| Crystal | Symmetry | Method | Result |
|---|---|---|---|
| LiGaI3 | C2/m | r²SCAN+rVV10 | ρ_calc 4.32 g/cm³; energy relative to the most stable decomposition products -19 meV atom⁻¹; cohesive energy (E_coh) 2.68 eV per atom |
| GaO | No. 12 | DFT (r2SCAN) | ρ_calc 5.68 g/cm³; cohesive energy (E_coh) 4.46 eV per atom; N(E_F) 0.134 per eV per atom |
| Mg2Ni3P | No. 166 | DFT (r2SCAN) | ρ_calc 5.61 g/cm³; energy relative to the most stable decomposition products -44 meV atom⁻¹; cohesive energy (E_coh) 3.94 eV per atom; N(E_F) 0.53 per eV per atom |
| TlAl3Te6 | No. 6 | DFT (r2SCAN) | ρ_calc 3.83 g/cm³; cohesive energy (E_coh) 3.00 eV per atom |